Simulation summary

I6NaRbTe (P312, No. 149) / DFT-LDA (remark: doubtful) / hole effective mass (harmonic mean over directions): 3.080 m_e
CaCdK2Sb2 (P-4m2, No. 115), [100] axis strained uniaxially by +2.4% / GGA-PBEsol / strain-induced change in total energy: 2.477 meV/atom / stress along the uniaxial loading direction (positive for tension): 0.977 GPa
Sn2F3Br (Cmcm), on the lattice of Sn2F3I / DD-PBE0 / calculated bandgap energy: 4.44 eV
YTaO4 (Cmc21) / r2SCAN+rVV10 (remark: doubtful) / hole effective mass (harmonic mean over directions): 2.144 m_e
FeN4 (P-1, No. 2), biaxially strained by -3% in the (001) plane / r2SCAN meta-GGA / magnetic moment per atom: 0.00 Bohr magnetons per atom
Bi2CaS4 (Cmcm, No. 63) / GGA-PBEsol / electron effective mass m*: 0.23 m_e
isokite (CaFMgO4P) / r2SCAN+D4 / calculated bandgap energy: 6.59 eV
InO4V (I41/a, No. 88) / PBEsol+SOC / calculated bandgap energy: 1.61 eV
MgLu2SiO6 (I4/m) / r2SCAN meta-GGA / crystal density: 8.346 g/cm³ / average nearest-neighbour interatomic distance: 1.889 Å / lattice parameter a: 5.184 Å / unit-cell edge length c: 7.379 Å / average distance from the Lu site to its 12 nearest neighbors: 2.616 Å
AlOPSe3 (P1, No. 1) / OFR2 / volume: 23.4 Å3/atom
LaRuSi3 (I4mm, No. 107) / mBEEF / volume: 17.7 Å3/atom
chalcopyrite CuGaTe2, [100] axis strained uniaxially by +3% / HISS+SOC / calculated bandgap energy: 1.48 eV; vs expt.: unstrained CuGaTe2 (chalcopyrite, I-42d): band gap 1.24 eV (direct)
HfS5SeSn2 (P3m1, No. 156) / r2SCAN+D3(BJ)+SOC / calculated direct band gap: 1.596 eV
Br6InRb (P1, No. 1) / DFT-LDA / volume: 34.9 Å3/atom
CNbZr (P-62m, No. 189), lattice fixed to that of ZrWC / HSE12+SOC / calculated bandgap energy: 0.00 eV
AgPbRhS4 (Imma, No. 74) / r2SCAN meta-GGA / lowest Γ-point phonon frequency excluding acoustic modes (imaginary reported as negative): 46.95 cm-1 / lattice thermal conductivity at 300 K, averaged over x, y and z: 2.867 W/m·K / directionally averaged lattice thermal conductivity at 300 K without isotope scattering: 2.875 W/m·K